Calculated properties

Calculations on the Al5Cu2Ag2Ni (0 1 0) surface [Cm] (8.2 Å film) with DFT (r2SCAN) (remark: doubtful: it includes the strain energy of another functional's geometry) yield a surface energy of 1.37 J/m2.
Calculations on W2TeMoO12 [Pmmm] with DFT-PBEsol yield a volume of 13.7 Å³/atom.
With PET-OMat-S (machine-learned potential), we obtain for a sheet of Zn3CoBr8 an energy of formation of -0.83 eV/atom.
Calculations on ZrHf3Sr2Ba2O12 [P4mm] with DFT-PBEsol yield a mean electron mass of 0.47 m_e.
Calculations on HfCdAs2O8 [I-4m2] with DFT-PBEsol yield a lattice constant a of 6.904 Å and a lattice constant c of 6.180 Å.
Calculations on O_{N} (next to 6 Al) in Al3ScN4 [Pm-3m] (6.25% O) with vdW-DF-C09 (remark: doubtful) yield a net spin moment of the cell of 0.304 μB and a largest spin moment on one atom of 0.039 μB.
With SevenNet-0 (machine-learned potential), we obtain for SnZrHf2O8 [Pmmm] a volume of 12.8 Å³/atom.
With PET-OMat-S (machine-learned potential), we obtain for the (010) surface of NiCu2 [Immm] (14.1 Å film) a surface energy of 1.91 J/m2.
Calculations on the TaWSi4 (1 0 0) surface [Cmmm] (9.2 Å film) with DFT-PBE yield a mean distance to the nearest neighbour of 2.592 Å, a distance between the film's outermost nuclei of 7.091 Å and a shortest distance between two atoms of 2.508 Å.
With r2SCAN+D3(BJ), we obtain for a sheet of Hf2TiSe6 [C2/m] (2 layers) an ionization energy of 5.68 eV.
Calculations on a neutral O interstitial in TaTiSi2 [R-3m] (28-atom cell, from the pure elements) with DFT-PBEsol yield a defect formation energy of -0.32 eV.
Calculations on the Zn2CdMgO4 (0 1 0) surface [Amm2] (8.0 Å film) with DFT-PBE yield a work function of 4.99 eV.
With DFT-PBE, we obtain for SnGeC2Si8 [Cm] a density of states within about 0.4 eV of the Fermi level of 0.185 states/eV per atom and a highest zone-centre vibration of the computed cell of 664.0 cm⁻¹.
Calculations on Zr2BiNaO6 [C2/m] with DFT-PBE yield a density of 4.942 g/cm³, a mean distance to the nearest neighbour of 2.063 Å, a lattice constant a of 11.29 Å, a lattice constant b of 5.782 Å, a lattice constant c of 5.711 Å and a β of the conventional cell of 113.0 °.
With SevenNet-l3i5+D3(BJ) (machine-learned potential), we obtain for neutral V_{As} (site 1 of 5) in Ga4In2As5Sb [P3m1] (36-atom cell, from the pure elements) a defect formation energy of 2.72 eV.
Calculations on a neutral Sn vacancy (8-fold site) in Sn2GeSiO8 [I-4] (24-atom cell, from the pure elements) with PBE+D3(BJ) (remark: doubtful: it includes the strain energy of another functional's geometry) yield a defect formation energy of 11.13 eV.